First-principles data

* C<sub>24</sub>H<sub>16</sub>Cl<sub>4</sub>Cu<sub>2</sub>FeN<sub>8</sub> [P-1, no. 2]: HSE06 hybrid DFT computed smallest valence-to-conduction band separation at the same k-point 3.08 eV, computed fundamental gap including spin–orbit effects 3.05 eV
* Mn<sub>3</sub>Cr<sub>3</sub>W<sub>2</sub>O<sub>16</sub> [P1, no. 1]: HSE06 hybrid DFT computed smallest valence-to-conduction band separation at the same k-point 1.97 eV, computed fundamental gap including spin–orbit effects 1.91 eV